First-principles data

[HSE06] Ga dangling bond with three N back-bonds and added NH₂ near the Si₃N₄ interface on the polar faces of Al₀.₂₅Ga₀.₇₅N, 0.6 Å into the Al0.25Ga0.75N from interface 1, the metal face, (0001), of Al0.25Ga0.75N against Si3N4 (remark: one site in one model; the passivant also bonds to other atoms; its depth differs with its charge): net spin moment (charge state +1) = 1 μB, largest Hirshfeld spin of one atom, on N (charge state +1) = 0.42 μB
[HSE06] O vacancy with added 2 Cl near the interface of SiO2 on Si(001) (model 2), 0.8 Å into the Si from interface 1 (remark: one site in one model): net spin moment (charge state -1) = 1 μB, largest Hirshfeld spin of one atom, on Si (charge state -1) = 0.33 μB
[HSE06] an O vacancy near the interface of amorphous La2O3 on amorphous SiO2, 4.9 Å into the amorphous La2O3 from interface 2, at a site bonded to 4 La (remark: one site in one model; the defect moves or rebonds away from this site): net spin moment (charge state +2) = 0.00 μB, shortest distance across the vacancy, La-La (charge state +2) = 3.69 Å
[HSE06] oxygen-vacancy–hydrogen complex near the interface of m-HfO₂(001) grown on a-SiO₂, 0.8 Å into the monoclinic HfO2 from interface 2 (remark: one site in one model; the passivant doesn't stay bonded at the defect): net spin moment (charge state +2) = 1 μB, length of the H atom's shortest bond, to O (charge state +2) = 0.971 Å, intrinsic atomic orbital (IAO) charge of the H atom (charge state +2) = 0.40 e, largest Hirshfeld spin of one atom, on Hf (charge state +2) = 0.52 μB